Formula & System & Functional & Ag–P interatomic distance [angstrom] \\
\hline
gaseous Ag(PMe3)⁻ & singlet, in loosely held pieces, anion of: (trimethylphosphine)silver & ωB97X-D3(BJ) & 4.780 \\